Computed values

According to r2SCAN meta-GGA, H₈NC₃Cl (P2₁/c) has a lowest optical phonon at the zone centre (negative if imaginary) of 34.38 cm⁻¹, a mean electronic relative permittivity of 2.442 and a long-wavelength refractive index (mean over directions) of 1.563.